Calculations on the gas-phase protolysis Mo(N(CH3)2)4 + CH3OH → Mo(N(CH3)2)3(CH3O) + HN(CH3)2 with ωB97X-D3(BJ) yield a r_Mo–O (new bond in product 1) of 1.90 Å, a Mayer bond order between the newly bonded Mo and O atoms in the first product of 0.90, a Mo Hirshfeld charge (first product) of 0.67 e, a H-N bond length in the second product (bond formed by the reaction) of 1.01 Å and a H-N Mayer BO (bond formed, product 2) of 0.98.
With ωB97X-D3(BJ), we obtain for the gas-phase reaction MoOF4 + Si(NH2)3 → MoF4 + Si(O)(NH2)3 (second reactant: a molecular model of a K centre, which is a threefold Si with an unpaired electron; surface modeled: silicon nitride) a r(Mo–O) of the reacting bond in the first reactant of 1.63 Å, a BO_Mayer(Mo–O) of the reacting bond in reactant 1 of 2.07 and a q(Mo) (Hirshfeld, reactant 1) of 1.13 e.
Calculations on gaseous MoO2Br⁻ (triplet, anion of: bromodioxomolybdenum) with ωB97X-D3(BJ) (remark: a ground state's spin is unsure) yield a center–ligand internuclear distance R(Mo–O) of 1.720 Å, a Mo–Br separation of 2.533 Å, a ∠Br–Mo–O of 118 degrees and a bond angle ∠(O–Mo–O) of 124 degrees.
With ωB97X-D3(BJ), we obtain for the complex formed between MoO2Br2 and Si(OSiH3)3 in the gas phase before they react to yield MoOBr2 and Si(O)(OSiH3)3 (doublet; second reactant: a molecular model of an E′ centre, which is a threefold Si with an unpaired electron; surface modeled: silica) a molybdenum–oxygen distance for the bond that the reaction cleaves of 1.67 Å, a Mayer bond index of the Mo-O bond that the reaction cleaves of 1.90, a Si–O distance (bond formed in the reaction) of 3.02 Å and a Mayer bond order of the Si–O bond formed in the reaction of 0.00.
Calculations on gaseous MoO(Me-amd)2 (name: bis(N,N'-dimethylacetamidinato)oxomolybdenum) with ωB97X-D3(BJ) yield a Mo–O separation of 1.657 Å, a center–ligand internuclear distance R(Mo–N) of 2.115 Å, a minimum N-Mo-N angle of 62 degrees, a largest angle subtended at Mo by two N atoms of 129 degrees, a θ_min(N–Mo–O) of 115 degrees and a max. bond angle N-Mo-O of 116 degrees.
With PBE0-D3(BJ), we obtain for gaseous MoO2Cl2(NCMe) (NCMe: acetonitrile) a coordination bond length Mo-O, central atom to ligand of 1.662 Å, a coordination bond length Mo-Cl, central atom to ligand of 2.287 Å, a coordination bond length Mo-N, central atom to ligand of 2.466 Å, an intrinsic atomic orbital (IAO) charge of the central Mo atom of 1.57 e and a central-atom Mo charge from Bader charge analysis of 2.53 e.
With ωB97X-D3(BJ), we obtain for gaseous MoO2(NH2)2⁻ (doublet, anion of: diamidodioxomolybdenum) a center–ligand internuclear distance R(Mo–O) of 1.723 Å, a center–ligand internuclear distance R(Mo–N) of 2.029 Å, a bond angle ∠(N–Mo–N) of 86 degrees, a θ_min(N–Mo–O) of 112 degrees, a max. bond angle N-Mo-O of 114 degrees and a bond angle ∠(O–Mo–O) of 116 degrees.
Calculations on gaseous Mo(acac)⁺ (quintet, cation of: (acetylacetonato)molybdenum) with ωB97X-D3(BJ) yield a center–ligand internuclear distance R(Mo–O) of 1.962 Å and a bond angle ∠(O–Mo–O) of 93 degrees.
With ωB97X-D3(BJ), we obtain for the gas-phase reaction MoOF4 + Si(OOH)(OSiH3)3 → MoO(OOSi(OSiH3)3)F3 + HF (second reactant: a molecular model of a hydroperoxide; surface modeled: silica) (remark: the new group bends back onto the metal, which a surface may not allow) a r_Mo–O (new bond in product 1) of 1.93 Å, a Mayer bond order between the newly bonded Mo and O atoms in the first product of 0.85 and a Mo Hirshfeld charge (first product) of 1.00 e.
With ωB97X-D3(BJ), we obtain for gas-phase protolytic ligand exchange between MoCl5 and CH3CH(CH3)OH forming Mo(CH3CH(CH3)O)Cl4 and HCl a r_Mo–O (new bond in product 1) of 1.75 Å, a Mayer bond order between the newly bonded Mo and O atoms in the first product of 1.22, a Mo Hirshfeld charge (first product) of 0.71 e, a H-Cl bond length in the second product (bond formed by the reaction) of 1.28 Å and a H-Cl Mayer BO (bond formed, product 2) of 0.99.
Calculations on gaseous MoO2(NMe2)2⁻ (doublet, anion of: bis(dimethylamido)dioxomolybdenum) with ωB97X-D3(BJ) yield a center–ligand internuclear distance R(Mo–O) of 1.728 Å, a center–ligand internuclear distance R(Mo–N) of 2.015 Å, a bond angle ∠(N–Mo–N) of 94 degrees, a θ_min(N–Mo–O) of 110 degrees, a max. bond angle N-Mo-O of 111 degrees and a bond angle ∠(O–Mo–O) of 118 degrees.
With ωB97X-D3(BJ), we obtain for gaseous MoOF4 (name: tetrafluorooxomolybdenum) a Mo–O separation of 1.632 Å, a center–ligand internuclear distance R(Mo–F) of 1.835 Å, a minimum F-Mo-F angle of 86 degrees, a largest angle subtended at Mo by two F atoms of 149 degrees and a ∠F–Mo–O of 105 degrees.